At the DFT-PBEsol level, Pd (Fm-3m) shows a compression modulus of 219 GPa. Experiment gives it a bulk modulus of 180.8 GPa (fcc).
At the PET-OMAD-S (machine-learned potential) level, ZrSF$_2$ (P4/mmm) shows a compression modulus of 92 GPa.
According to PET-OMat-S (machine-learned potential), NiAg (P-6m2) has a compression modulus of 129 GPa.
At the DFT-PBE level, KLaNb$_2$O$_6$ (P4/mmm) shows a compression modulus of 178 GPa.
According to DFT (LDA), PtSn (Pm-3m) has a compression modulus of 160 GPa.
According to PBEsol+D3(BJ), trigonal Se (P3221) has a compression modulus of 43 GPa. Experiment gives it a bulk modulus of 9.1 GPa (hexagonal, 298 K).
At the PET-OMat-S (machine-learned potential) level, Mn$_2$PtNi$_9$ (P4/mmm) shows a compression modulus of 183 GPa.
At the PET-OMat-S (machine-learned potential) level, TaSi2C2Sn (P3m1) shows a compression modulus of 159 GPa.
According to PET-OMat-S (machine-learned potential), AlSb (Cmcm) has a compression modulus of 37 GPa. Experimentally, AlSb (F-43m) has a bulk modulus of 58.1 GPa.
At the MACE-MPA-0 (machine-learned potential) level, B2 MgLi shows a compression modulus of 24 GPa.
According to PET-MAD-S 1.6 (machine-learned potential), NbRu$_2$ (Fd-3m) has a compression modulus of 249 GPa.
According to MACE-MPA-0 (machine-learned potential), B1 yttrium nitride has a compression modulus of 158 GPa.
At the PET-OMat-S (machine-learned potential) level, CoNi$_2$Pd$_2$ (R3m) shows a compression modulus of 181 GPa.
At the MACE-MPA-0 (machine-learned potential) level, PtCu4 (Immm) shows a compression modulus of 156 GPa.
According to PET-MAD-S 1.6 (machine-learned potential), Na4LiBr5 (I4/mmm) has a compression modulus of 23 GPa.
According to DFT (LDA), ZnPbO$_2$ (P4mm) has a compression modulus of 48 GPa.
According to rigid-ion Morse (force field), cubic cobalt(II) oxide (Fm-3m) (remark: not the ground state) has a compression modulus of 159 GPa. As measured, it has a bulk modulus of 185 GPa (cubic, polycrystal, 293 K).
According to revPBE, NaZn$_2$ (P6/mmm) has a compression modulus of 37 GPa.
At the DFT-PBE level, cubic gallium arsenide shows a compression modulus of 57 GPa. Measurements on it find a bulk modulus of 75.3 GPa (293 K).
According to SevenNet-0 (machine-learned potential), Mg2STe (P3m1) has a compression modulus of 42 GPa.
According to PET-OMat-S (machine-learned potential), In$_2$AsAl$_2$N$_5$ (R3m) has a compression modulus of 128 GPa.
According to optB88-vdW, 2H-SiGe has a compression modulus of 71 GPa.
At the MACE-MPA-0 (machine-learned potential) level, FeCo6Pt7 (P4/mmm) shows a compression modulus of 233 GPa.
According to PET-MAD-S 1.6 (machine-learned potential), ScBSe$_3$ (I-4m2) has a compression modulus of 79 GPa.